Computed values

At the PET-OMat-S (machine-learned potential) level, Co₇Al₂ (P-3m1) shows a lowest optical-branch frequency at the BZ center (negative for an imaginary mode) of 117.4 cm⁻¹. At the MGGAC level, NbMo₄ (R-3m) shows an electronic DOS in a window of about ±0.2 eV centered on the Fermi energy of 0.491 states/eV per atom. According to r²SCAN+D3(BJ), ZrSe₂Br₂ (C2/m) (remark: without LO-TO splitting) has a maximum zone-center phonon frequency (no LO-TO splitting) of 322 cm⁻¹. At the PBEsol level, AuAlS2 (I-42d) shows an average volume per atom of 20 A^3/atom.